WC run on monoclinic HfTiSi2 (space group P2_1/m), (010) surface, 5.6 Å thick (remark: doubtful: it includes the strain energy of another functional's geometry) finished: surface energy = 2.1 J/m²
PBEsol run on monoclinic Mo6C5 (space group C2/m), (110) surface, 4.4 Å thick finished: surface energy = 2.5 J/m²
PBEsol run on hexagonal TaMo3N4 (space group P-6m2), Ti_Ta center, site fraction 1/4 finished: substitutional energy = -1.1 eV
PET-MAD-S 1.6 (machine-learned potential) run on cubic YBi3Cl12 (space group Im-3m) finished: atomic volume = 39 Å^3/atom
LDA run on rhombohedral ScHgGaO4 (space group R3m), (11-20) surface, 6.7 Å thick finished: calculated lowest direct band-gap energy E_dir = 1.722 eV
PET-OMat-S+D3(BJ) (machine-learned potential) run on ScSbSe2Te (space group R3m) finished: atomic volume = 27 Å^3/atom
LDA run on half-Heusler ZrNiSn (space group F-43m), (110) surface, 4.3 Å thick finished: surface energy = 2.0 J/m²
r²SCAN run on Na3OCl (space group Pm-3m), neutral Li interstitial, 40-atom cell finished: greatest distance moved by any host atom = 0.484 Å
GW (G0W0@PBE) run on rhombohedral ScGa2AlO6 (space group R3) finished: calculated bandgap energy = 5.3 eV
PBEsol run on ZrGa2-type TiAl2, V_Al⁰ center (site 3 of 3), supercell size: 36 atoms finished: mean outward relaxation of the nearest neighbours around the defect = -0.011 Å, greatest distance moved by any host atom = 0.063 Å
PBEsol run on cubic TaNb3 (space group Fm-3m), (110) surface, 9.4 Å thick finished: mean density of states in a window of roughly ±0.2 eV centred on EF = 1.348 states/eV per atom
PBEsol run on RbKCu2O4 (space group Amm2), (010) surface, 7.0 Å film (remark: doubtful) finished: calculated bandgap energy = 0.2 eV